{"formula": "AlGaIr₂Fe₂Zr₂", "sg": "P4̄m2, No. 115", "xc": "DFT (r2SCAN)", "single-crystal elastic constant C11 [GPa]": 276, "single-crystal elastic constant C12 [GPa]": 90.7, "single-crystal elastic constant C13 [GPa]": 144, "single-crystal elastic constant C33 [GPa]": 233, "single-crystal elastic constant C44 [GPa]": 86.6, "single-crystal elastic constant C66 [GPa]": 30.2}